First-principles data

[r²SCAN+rVV10] γ-InSe:P (R3m) with 2% of Se replaced by P (3.4 × 10^20 cm^-3), bulk layered crystal, periodic array of neutral dopants, site beside 3 In (in its layer's lower half, along z), at the undoped r2SCAN+rVV10 lattice, site symmetry 3m (remark: not checked against measurements; another form is close in energy, and other methods may prefer it): mean radius R1 of the first coordination shell of P = 2.512 angstrom, shift of P away from its nominal lattice site = 0.06 angstrom, mean NN distance dNN of the replaced atom (undoped host) = 2.645 angstrom, mean normal strain (εxx + εyy + εzz)/3 on freeing the cell = -0.154 %, c-axis lattice strain upon cell relaxation = -0.799 %, relative linear expansion perpendicular to c expected on cell optimization = 0.169 %